Within r2SCAN+rVV10, the N-decorated V_O near the interface between amorphous HfO2 and monolayer WS2 (1.1 Å from interface 1 on the amorphous HfO2 side) (remark: one site in one model; a metastable level in HSE06; the same calculation in HSE06 missed its lab check) is found to have an Et − EV (+1/0, ML WS2) of 1.41 eV and an Et − EV (0/-1, ML WS2) of 1.22 eV.

WSi2 thermal ALD with alternating WCl6 and SiH3CH3 pulses, WCl6 first, on Si-terminated tetragonal WSi2(112) (doses: 10 Pa for 2 s then 100 Pa for 10 s, with 5 s purges) was studied in a mean-field microkinetic model on r2SCAN+rVV10//rev-vdW-DF2 (worse than guessing on published processes) (remark: this model missed its lab check; some by-products' volatility is assumed; saturation is unsure, as dense layers rebuild the surface; no growth of WSi2; that may be false, as this functional puts deposition too far uphill), where its net Si gain per ALD cycle at a substrate temperature of 300 °C equals 0.00 atoms/nm².

Within GGA-PBEsol, an anatase-based superlattice with TiO2 and SiO2 layers parallel to the (001) plane (period of 5 + 1 cation planes, relaxed to zero stress, I-4m2 symmetry, axes a ≤ b referred to the ideal anatase cell) (remark: the same calculation in PBEsol on the r2SCAN+rVV10 structure missed its lab check; functionals give different space groups) is found to have an optical dielectric constant along the a axis of 6.21, a relative permittivity at optical frequencies for E ∥ b of 6.21 and a high-frequency relative permittivity parallel to the c axis of 5.82.

Within r2SCAN on HSE06 geometries, Ge at the Mg position in B1 magnesium oxide (charge +1, spin 1/2, about Oh symmetry, nucleus: Ge with 6 O at 2.07 to 2.11 Å, part of the defect and with the most spin) (remark: this charge is never the stable one; the isotropic part lacks core polarization) is found to have a ⁷³Ge Fermi contact hyperfine interaction of -1462 MHz and a uniaxial part (A∥ − A_iso)/2 of the Ge-73 hyperfine tensor of 0.00 MHz.